Computed values

LAK predicts that Fe2MnSn3 (Cmmm, No. 65) has a density of states N(E) averaged over approximately EF ± 0.2 eV of 0.529 states/eV per atom, a spin polarization near EF of -16.63 % and a maximum atom-resolved spin moment of 3.397 μ_B.
LDA (VWN) predicts that Hg2CuTi-type FeGaTi2 (under uniaxial strain of +2.4% in the [111] direction, other dimensions fixed) has a density of states N(E) averaged over approximately EF ± 0.2 eV of 1.700 states/eV per atom and an average Fermi velocity of 1.444 10⁵ m/s.
DFT (PBEsol) gives O4TaTi (I-4m2, No. 119) a density of states N(E) averaged over approximately EF ± 0.2 eV of 0.659 states/eV per atom, a spin polarization near EF of 79.03 % and a maximum atom-resolved spin moment of 0.572 μ_B.
vdW-DF-cx gives N2NbTi (P4/mmm, No. 123) ((001) plane strained biaxially by +0.8%) a density of states N(E) averaged over approximately EF ± 0.2 eV of 0.482 states/eV per atom, an average Fermi velocity of 7.622 10⁵ m/s and an average in-plane normal stress (+ tensile, − compressive) of 5.657 GPa.
HSE06 hybrid DFT predicts that Mn5CoNi (R3m) (-1% biaxial strain in the (0001) plane) has a density of states N(E) averaged over approximately EF ± 0.2 eV of 0.788 states/eV per atom, an energy relative to the unstrained structure of 4.097 meV per atom and an average in-plane normal stress (+ tensile, − compressive) of -6.519 GPa.
DFT (PBEsol) gives Cu3Hg5 (P4/mmm, No. 123) a density of states N(E) averaged over approximately EF ± 0.2 eV of 0.323 states/eV per atom.
WC predicts that IrMoScTa (F-43m, No. 216) (same cell size and shape as TiTaMoIr) has a density of states N(E) averaged over approximately EF ± 0.2 eV of 0.889 states/eV per atom and an average Fermi velocity of 3.464 10⁵ m/s.
MVS predicts that Zr6GaP2 (P-62m) (-1.5% biaxial strain in the (0001) plane) has a density of states N(E) averaged over approximately EF ± 0.2 eV of 0.278 states/eV per atom.
r2SCAN meta-GGA predicts that Co2GaGe (Fm-3m, No. 225) has a density of states N(E) averaged over approximately EF ± 0.2 eV of 0.331 states/eV per atom, an average Fermi velocity of 6.154 10⁵ m/s, a spin polarization near EF of 19.46 %, a polycrystalline shear modulus in the Voigt-Reuss-Hill approximation of 55.53 GPa, a Young's modulus (Voigt–Reuss–Hill average) of 151.0 GPa and a c11 of 266.3 GPa.
MS-PBEl predicts that AlCoNbRu (F-43m, No. 216) has a density of states N(E) averaged over approximately EF ± 0.2 eV of 0.364 states/eV per atom, an average Fermi velocity of 3.635 10⁵ m/s, a spin polarization near EF of 97.73 % and a maximum atom-resolved spin moment of 1.183 μ_B.
SOGGA gives Mn6GaSn (P4/mmm) (remark: not the ground state; doubtful: the cells may be in different spin or electronic states, so their differences needn't come from the stated change) a density of states N(E) averaged over approximately EF ± 0.2 eV of 0.973 states/eV per atom, a spin polarization near EF of -8.08 % and a maximum atom-resolved spin moment of 2.427 μ_B.
DFT (PBEsol) predicts that Mg2SeSn3Te4 (R3m, No. 160) has a density of states N(E) averaged over approximately EF ± 0.2 eV of 0.022 states/eV per atom.
r2SCAN meta-GGA gives a 2D sheet of MoReS4 (ε_biax = +1.5% in plane) a density of states N(E) averaged over approximately EF ± 0.2 eV of 0.482 states/eV per atom, an energy relative to the unstrained structure of 1.497 meV per atom and a mean in-plane 2D stress (positive = tensile) of 0.830 N/m.
vdW-DF-C09 gives Ag2CaSi2 (I4/mmm, No. 139) ((100) plane strained biaxially by -1.2%) a density of states N(E) averaged over approximately EF ± 0.2 eV of 0.272 states/eV per atom, an energy relative to the unstrained structure of 2.966 meV per atom and an average in-plane normal stress (+ tensile, − compressive) of -2.194 GPa.
mBEEF predicts that C2SeSnTa4 (P-6m2, No. 187) has a density of states N(E) averaged over approximately EF ± 0.2 eV of 0.363 states/eV per atom.
r2SCAN meta-GGA gives W3CrB4 (Imm2) (+0.75% uniaxial strain along [100]) a density of states N(E) averaged over approximately EF ± 0.2 eV of 0.402 states/eV per atom, an energy relative to the unstrained structure of 0.792 meV per atom and a uniaxial tensile stress (negative in compression) of 3.432 GPa.